Calculated properties

Q: What does DD-r²SCAN give for Zr on Hf's site next to interstitial H in monoclinic HfO2 [P21/c] (net spin 1 μB at charge 0 and 0 μB at charge -1, in a metastable form at charge -1) (remark: one charge is never the lowest (negative U); a lower electronic state was found; such barriers missed their lab check, and real ones can be far lower)?
A: The classical electron capture barrier at charge 0 from the configuration coordinate diagram is 0.03 eV and the Marcus electron-capture barrier, q = 0 is 0.04 eV.